DFT results

When O on As's site next to Si on Al's site in zinc-blende AlAs (F-43m) (in its lowest form at each charge) is calculated with HSE (remark: the pair may not be bound; not checked against measurements), the transition level above valence band (+2/+1) is 0.32 eV, the pressure coefficient of the transition level's height above the valence band (+2/+1) is -107 meV/GPa and the pressure coefficient of the transition level's depth below the conduction band (+2/+1) is 87 meV/GPa.